Calculated properties

Crystal & System & Method & Density of electronic states g(E) within roughly 0.4 eV on either side of the Fermi level [states/eV per atom] \\
\hline
μ-phase Ta$_{7}$Ni$_{6}$ & tungsten substituting for tantalum (15-fold site), substitution level 1/28 & DFT-PBEsol & 0.921 \\